Simulation summary

InLi2Tl (F-43m, #216) by MS2 -> density of electronic states g(E) within roughly 0.2 eV on either side of the Fermi level 0.236 states/eV per atom, mean Fermi velocity ⟨vF⟩ 7.668 10⁵ m/s
Fe2LaO6Ti (P3m1, #156), in the unit cell of LaLu2TiO6 by DFT (PBE) -> net spin moment 0.90 μB/atom